1. ZrPtS<sub>4</sub> (C2/m): r2SCAN+rVV10 (remark: doubtful) hole eff. mass (directional harmonic avg.) 1.115 m₀
2. Mg<sub>2</sub>ZnO<sub>3</sub> (P-6m2), -1% (0001) biaxial strain: rigid-ion Morse (force field) strain-induced change in total energy 1.988 meV/atom, avg. in-plane stress (+ = tension) -2.941 GPa
3. Cu<sub>3</sub>PdN (Pm-3m): r2SCAN average DOS within approximately ±0.2 eV of the Fermi level 0.090 states/eV per atom
4. In<sub>2</sub>GaP<sub>3</sub> (P3m1), uniaxial strain ∥ [0001]: +0.75%: GFN1-xTB (tight binding) strain-induced change in total energy 0.449 meV/atom, stress along the uniaxial loading direction (positive for tension) 0.777 GPa
5. SrPbTi<sub>2</sub>O<sub>6</sub> (I4mm): PBE (remark: doubtful) hole eff. mass (directional harmonic avg.) 0.943 m₀
6. MgZnF<sub>4</sub> (P-42<sub>1</sub>m), +2% (001) biaxial strain: LDA theoretical bandgap energy 4.37 eV
7. SrAl<sub>2</sub>TiO<sub>6</sub> (P4/mmm): WC electron band mass 0.87 m₀
8. Sr<sub>2</sub>ZrSnO<sub>6</sub> (P4/mbm): r2SCAN mean atomic volume 13.6 A^3/atom
9. InGaSSe, two-dimensional (2D) nanosheet: HSE06@PBE theoretical bandgap energy 2.19 eV
10. Sc<sub>3</sub>InN<sub>4</sub> (C2/c): r2SCAN mean atomic volume 11.7 A^3/atom
11. Ca<sub>2</sub>SbI (P3m1): SCAN mean atomic volume 39.1 A^3/atom
12. PdPtGeSi (Pm): PBE mean Pd-site bond distance (CN = 10) 2.734 angstrom
13. RuSi (P2<sub>1</sub>3), fixed CoSi cell: PBE arithmetic mean of the Voigt and Reuss shear moduli 193.6 GPa, Young's modulus (Voigt–Reuss–Hill average) 516.9 GPa, elastic stiffness constant C<sub>11</sub> 765.0 GPa, elastic stiffness constant C<sub>12</sub> 400.6 GPa, elastic stiffness constant C<sub>44</sub> 201.6 GPa
14. PtNi<sub>3</sub>Al<sub>4</sub> (P4/mmm), [001], [110] shear strain component = +5.4%: TPSS average DOS within approximately ±0.2 eV of the Fermi level 0.398 states/eV per atom
15. Y<sub>3</sub>Sc<sub>2</sub>N<sub>5</sub> (R-3m): PET-OMAD-S+D3(BJ) (machine-learned potential) arithmetic mean of the Voigt and Reuss shear moduli 137.1 GPa, Young's modulus (Voigt–Reuss–Hill average) 329.0 GPa, elastic stiffness constant C<sub>11</sub> 354.1 GPa, elastic stiffness constant C<sub>12</sub> 91.27 GPa, elastic stiffness constant C<sub>13</sub> 96.90 GPa, elastic stiffness constant C<sub>33</sub> 363.4 GPa
16. Cr<sub>2</sub>Se<sub>3</sub> (R-3): PBEsol E<sub>form</sub> -0.50 eV per atom [observed: Cr2Se3 (γ): formation enthalpy = -246.7 kJ/mol, or -0.51138 eV/atom (298 K)]